Simulation summary

manganese thiochromite(20-1) surface (space group No. 12)
functional: r²SCAN+rVV10
semilocal electron affinity: 4.46 eV
semilocal ionisation energy: 5.37 eV

CdBaAsF (space group No. 129)
functional: DFT-HSE06
calculated band gap: 1.65 eV

Rh16W7O42(SO6) (space group Fmmm)
functional: DFT-HSE06
calculated band gap: 1.23 eV

Fe17Ni12 (space group I-43m)
functional: DFT-r2SCAN
density: 8.24 g/cm³
energy above competing phases: 78 meV/atom
cohesive energy: 4.66 eV/atom
states at Fermi level: 0.73 per eV per atom

ordered Mg<sub>0.25</sub>Cd<sub>0.75</sub>O (space group No. 215)
functional: DFT-r2SCAN
formation energy: -1.58 eV/atom

AlZn<sub>2</sub>AgO<sub>4</sub> (space group No. 121)
functional: DFT-r2SCAN
electronic permittivity by r2SCAN: 4.17

ordered InAs<sub>0.5</sub>P<sub>0.5</sub>(110) surface (space group No. 122)
functional: r²SCAN+rVV10
ionization potential: 5.27 eV

cubic double perovskite strontium aluminum tantalate
functional: DFT-r2SCAN
magnetic moment: 0.00 μB/atom

ZrPdAs (space group Pmmn), (120) surface
functional: DFT-r2SCAN
work function: 3.68 eV

Ca<sub>3</sub>PdV<sub>4</sub>P<sub>8</sub>O<sub>32</sub> (space group No. 12)
functional: r²SCAN+U
density: 3.50 g/cm³
energy above competing phases: 18 meV/atom

AlNiHf (space group No. 189)
functional: DFT-r2SCAN
density: 9.48 g/cm³
energy above competing phases: -66 meV/atom
cohesive energy: 5.54 eV/atom
states at Fermi level: 0.33 per eV per atom

AuNb<sub>2</sub>Ta (space group No. 65)
functional: DFT-r2SCAN
volume: 17.7 Å³/atom

CaTiAsTe (space group R3m)
functional: DFT-r2SCAN
density: 5.00 g/cm³
energy above competing phases: 283 meV/atom
cohesive energy: 4.18 eV/atom
states at Fermi level: 0.11 per eV per atom

Cs2AgSbCl6 double perovskite (space group Fm-3m), (110) surface
functional: r²SCAN+rVV10
adsorption energy of CO by the try's functional: -0.527 eV
length of the adsorbed CO's bond: 1.132 Å

Mn<sub>2</sub>B<sub>3</sub>(010) surface (space group No. 63), spin polarisation off
functional: DFT-r2SCAN
work function: 4.79 eV

Li<sub>2</sub>BaMgP<sub>2</sub>O<sub>8</sub> (space group No. 147)
functional: the study of doping limits (r²SCAN, against HSE06's band edges)
n-type doping limit below the conduction-band bottom: 3.01 eV
p-type doping limit above the valence-band top: 1.64 eV

Mo<sub>2</sub>CrLiO<sub>8</sub> (space group No. 2)
functional: r²SCAN+U
magnetic moment: 0.00 μB/atom

PtZr7O16 (space group P1)
functional: DFT-r2SCAN
largest atomic moment: 0.69 μB
magnetisation: 0.09 T

Ag<sub>2</sub>Sr(010) surface (space group No. 74)
functional: DFT-r2SCAN
surface energy: 0.76 J/m2

scheelite-type samarium orthoarsenate
functional: DFT-r2SCAN
density: 6.52 g/cm³
energy above competing phases: -262 meV/atom

ordered Ni<sub>3</sub>Ge<sub>0.5</sub>Si<sub>0.5</sub>(111) surface (space group No. 123), spin polarisation off
functional: DFT-r2SCAN
surface energy: 2.23 J/m2

InSc<sub>5</sub>(100) surface (space group No. 65)
functional: DFT-r2SCAN
work function: 3.32 eV

PdIn31Sb32 (space group P-43m)
functional: r²SCAN+rVV10
magnetic moment: 0.00 μB/atom

GaZn<sub>2</sub>CuTe<sub>4</sub> (space group No. 121), cobalt dopant on a gallium site
functional: the study of a defect (r²SCAN, against HSE06's band edges)
defect's formation energy in mid-gap, under the growth that favours it: 0.10 eV

Co<sub>3</sub>Si<sub>2</sub>(10-13) surface (space group No. 164), spin polarisation off
functional: DFT-r2SCAN
surface energy: 2.39 J/m2

Cu24Ta7PSe32 (space group P-43m)
functional: HSEsol
calculated band gap: 2.08 eV

Hf<sub>2</sub>Ba<sub>3</sub>O<sub>7</sub> (space group No. 139)
functional: derived from HSE06, and from the study of self-trapping (r²SCAN, with the carrier's self-interaction removed), with any spin-orbit correction
calculated band gap, with any spin-orbit shift, less the depth of the self-trapped hole's level: 3.71 eV

Ca2ZnAsN (space group P21/m)
functional: DFT-HSE06
calculated least direct gap: 1.72 eV
calculated band gap with spin-orbit coupling: 1.44 eV

WTi<sub>2</sub>O<sub>6</sub>(11-1) surface (space group No. 162)
functional: r²SCAN+U+rVV10
ionization potential: 5.27 eV

FeB2 (space group Pnma)
functional: DFT-HSE06
calculated band gap: 1.17 eV

Sn<sub>2</sub>Ba<sub>3</sub>(11-20) surface (space group No. 148)
functional: r²SCAN+rVV10
work function: 2.21 eV

Sc<sub>2</sub>NH(10-13) surface (space group No. 156)
functional: DFT-PBEsol
surface energy: 1.33 J/m2